First-principles data

| crystal | space group | theory | maximum polar-mode LO frequency ω_LO [cm-1] |
|---|---|---|---|
| RhIn₇GeO₈ | F-43m | r2SCAN meta-GGA | 672 |
| KB3SeO7 | P21/c | r2SCAN meta-GGA | 1538 |
| SrP2O6 | P21/c | r2SCAN meta-GGA | 1355 |
| Pb₂FeC₆N₆ | P-3 | r2SCAN and r2SCAN+rVV10 | 2112 |
| NbCaO₄ | P-1 | r2SCAN meta-GGA | 871 |
| MnCs₂O₄ | Pnma | r2SCAN+U and HSE06 | 941 |
| NiLa₂O₄ | P4₂/ncm | PBEsol+U | 663 |
| InAg₄F₇ | P-1 | r2SCAN meta-GGA | 581 |